Ti7Mn2 (space group C2/m), (110) surface, 11.5 Å film by r2SCAN+rVV10 -> surface energy 2.55 J/m²
ZrW2O8 (space group C2/m) by rev-vdW-DF2 -> electron effective mass 0.81 electron masses
Hf10ZrTiSn4Ge2 (space group Imm2) by vdW-DF2 -> formation energy -0.24 eV per atom
Fe2Co2Ni(110) surface (space group I4mm), 3.5 Å thin film by GGA-PBEsol -> work function 4.69 eV
Y2PtGa8 (space group P4/mmm), neutral C interstitial, 44-atom cell by HSE -> density of states within about 0.4 eV of the Fermi level 0.270 states/eV per atom
PtCu3 (space group Pm-3m), bismuth substituting for platinum, sublattice concentration 1/8 by r²SCAN -> density of states within about 0.4 eV of the Fermi level 0.305 states/eV per atom
Mg2CdHgTe4 (space group I-4) by WC -> volume 34.2 Å³ per atom
CsCuF3(100) surface (space group P4/mbm), 12.9 Å thin film by PBEsol+DMFT -> largest lasting moment of a d shell in the paramagnet 0.965 μB, largest instantaneous moment of a d shell 0.986 μB
Y4PtZn2Al (space group R-3m) by BEEF-vdW -> density of states within about 0.2 eV of the Fermi level 0.552 states/eV per atom
Zr2TiSi2 (space group P4/mbm), V substituting for Ti, 1 in 6 by DFT-LDA (remark: doubtful: it includes the strain energy of another functional's geometry) -> substitution energy 0.56 eV
Nb8Ru (space group I4/mmm), (101) surface, 12.3 Å film by r²SCAN -> density of states within about 0.2 eV of the Fermi level 0.915 states/eV per atom
Ti2WAl (space group P4/mmm), (110) surface, 6.8 Å film by HSE (remark: doubtful: it includes the strain energy of another functional's geometry) -> surface energy 2.57 J/m²
Hf5TiRh4 (space group P4/mmm) by PET-OMat-S (machine-learned potential) (remark: without LO-TO splitting) -> highest zone-center phonon 228 cm⁻¹
Ag2HgGeS3Se (space group Cm) by HSE -> calculated smallest direct gap 1.056 eV
Hf3Zr3CN5 (space group Pmm2), neutral antisite hafnium on the zirconium sublattice (site 3 of 3), 24-atom host supercell by HSE -> density of states within about 0.4 eV of the Fermi level 0.227 states/eV per atom
Sr3La4O9 (space group R3), neutral O vacancy (site 3 of 3), 32-atom cell, from the pure elements by r2SCAN+D4 -> formation energy 6.60 eV
NdIr2Ge2 (space group P4/nmm) by GGA-PBEsol -> formation energy -0.53 eV per atom
LaYGaAl (space group F-43m), neutral antisite lanthanum on the yttrium sublattice, 32-atom host supercell by MS0 -> density of states within about 0.4 eV of the Fermi level 0.463 states/eV per atom
Pd3Au7 (space group C2/m), platinum substituting for gold (site 3 of 4), 7.14% Pt substitution by GGA-PBEsol -> density of states within about 0.4 eV of the Fermi level 0.509 states/eV per atom
Sn3Ge3Si (space group P1), neutral silicon vacancy (site 1 of 2), 42-atom host supercell by HSE12s -> density of states within about 0.4 eV of the Fermi level 0.130 states/eV per atom
VMoB2 (space group Pmc2_1) by r²SCAN -> bulk modulus 307 GPa
KNaLi2Ti2Cr2Se8 (space group C2/m) by GGA-PBEsol -> density of states within about 0.4 eV of the Fermi level 0.429 states/eV per atom, spin polarisation near the Fermi level 64.42 %, largest spin moment on one atom 2.879 μB, energy of mixing from NaLiTiCrSe4 and KLiTiCrSe4 in the P2/m structure 4.836 meV/atom
aluminum orthoarsenate(100) surface (space group Cmmm), 15.0 Å thin film by vdW-DF3-opt1 -> work function 7.82 eV
chalcopyrite CdGeAs2 (space group I-42d), Ir substituting for Ge, 1 in 8 by HSE (remark: doubtful: it includes the strain energy of another functional's geometry) -> substitution energy 1.23 eV